First-principles data

With LDA, we obtain for InP (biaxially strained by -1% in the (111) plane) a hole mass (harmonic mean over directions) of 0.109 m_e, an energy relative to the unstrained cell of 2.312 meV/atom and a mean in-plane stress, positive in tension of -1.507 GPa. Experimentally, unstrained InP (F-43m) has a hole mass of 0.56 m_e (300 K).
With GGA-PBEsol, we obtain for CaCSe$_3$ (R$\bar{3}$c) (remark: doubtful) a hole mass (harmonic mean over directions) of 1.067 m_e.
Calculations on spinel Mg$_2$GeO$_4$ (biaxially strained by +2.25% in the (001) plane) with AM05 (remark: doubtful) yield a hole mass (harmonic mean over directions) of 0.900 m_e.
Calculations on K$_2$PdC$_2$ (P$\bar{3}$m1) (+1.5% [0001] uniaxial strain, lateral dimensions fixed) with GGA-PBE (remark: doubtful) yield a hole mass (harmonic mean over directions) of 0.785 m_e.
With PBE+D3, we obtain for ordered Mg$_{0.5}$Hg$_{0.5}$S (P$\bar{4}$m2) a hole mass (harmonic mean over directions) of 0.390 m_e, a shear modulus (Hill average) of 14.40 GPa, a Young's modulus (Hill average) of 39.99 GPa, an elastic constant C11 of 87.86 GPa and an elastic constant C12 of 43.43 GPa.
With GGA-PBEsol, we obtain for rhombohedral KNbO3 (R3m) (-2.25% biaxial strain in the (0001) plane, other dimensions held) (remark: doubtful) a hole mass (harmonic mean over directions) of 1.408 m_e.
With rSCAN, we obtain for NaCl-type BaTe (+1.5% [110] uniaxial strain, lateral dimensions fixed) a hole mass (harmonic mean over directions) of 0.414 m_e, an energy relative to the unstrained cell of 1.516 meV/atom and a uniaxial stress, positive in tension of 0.760 GPa.
With GGA-PBEsol, we obtain for rhombohedral LaGaO$_3$ (R$\bar{3}$c) (remark: doubtful) a hole mass (harmonic mean over directions) of 1.278 m_e.
Calculations on wurtzite MgSe (biaxially strained by -1% in the (0001) plane) with GLLB-SC yield a hole mass (harmonic mean over directions) of 0.689 m_e.
With r²SCAN, we obtain for Cd2ZnSeTe2 (I-4m2) a hole mass (harmonic mean over directions) of 0.218 m_e.
With r²SCAN+rVV10, we obtain for 2H-SiC (P6$_3$mc) (strained +2.25% in shear between [0001] and [11$\bar{2}$0]) a hole mass (harmonic mean over directions) of 0.665 m_e, an energy relative to the unstrained cell of 2.684 meV/atom and a shear stress of 3.713 GPa. Measurements on unstrained SiC (6H, P63mc) find a hole mass of 1 m_e.
With r²SCAN+D3(BJ), we obtain for antifluorite Li$_2$S (Fm$\bar{3}$m) a hole mass (harmonic mean over directions) of 0.736 m_e.
Calculations on B1 BaS (biaxially strained by -0.75% in the (111) plane) with GGA-PBE yield a hole mass (harmonic mean over directions) of 0.531 m_e, an energy relative to the unstrained cell of 0.882 meV/atom and a mean in-plane stress, positive in tension of -0.557 GPa.
With GGA-PBE, we obtain for ordered Sn$_{0.5}$Si$_{0.5}$O$_2$ (Cmmm) (at the lattice parameters of SnGeO$_4$) a hole mass (harmonic mean over directions) of 1.479 m_e.
Calculations on bromellite (BeO) with PBE+D3(BJ) yield a hole mass (harmonic mean over directions) of 0.904 m_e.
With GGA-PBE, we obtain for ordered Cd$_{0.75}$Mg$_{0.25}$S (P$\bar{4}$m2) a hole mass (harmonic mean over directions) of 0.403 m_e.